First-principles data

When tetragonal NiZr12Sn3O32 [I-42m] is calculated with r²SCAN, the largest atomic moment is 2.05 μB, the magnetisation is 0.00 T and the lead of parallel spins over the best other order is -1 meV per magnetic atom.
We ran r2SCAN+rVV10 on the (1 0 5) facet of tetragonal Cu3TaTe4 [I-42m] and found that its surface energy is 0.28 J/m².
We ran the study of a defect (r2SCAN+rVV10, against HSE06's band edges) on Bi on Se's site in SiSe2 [P21/c] and found that its defect's formation energy in mid-gap, under the growth that favours it is 1.40 eV.
When tetragonal Ta8W56N [I4mm] (spin-paired calculation) is calculated with r²SCAN, the energy of formation is -0.04 eV per atom.